Computed values

When FePtPdNi in Pmmm is calculated with LDA, the magnetic moment is 1.1 μB/atom.

When YCN in C2/m is calculated with LDA (remark: doubtful: it includes the strain energy of another functional's geometry), the formation energy is -0.7 eV/atom.